DFT results

- Ir$_{2}$Al$_{9}$ (#14), structure optimized with r2SCAN, axes chosen so that c > b > a: PBEsol + Boltzmann transport with a constant relaxation time (remark: the same calculation in r2SCAN missed its lab check on Hall coefficients for a constant mean free path; a component's sign depends on the scattering that is assumed) ordinary R$_{H}$ at 295 K (low-field limit, directional average, negative if electron-like) 1.18 ×10⁻¹⁰ m³/C